crystal, symmetry, system, theory, energy of substitution [eV]
cubic Mg₃CdS₄ (magnesium cadmium sulfide), #215, "point defect Te(S), 1 out of 16", SOGGA11, 0.8